{"compound": "tetragonal Ag2 Cd1 Se4 Si1", "space_group": "#121", "system": "-1% strain applied along the [001] axis", "method": "SevenNet-l3i5+D3(BJ) (machine-learned potential)", "volume [Å³ per atom]": 25.3}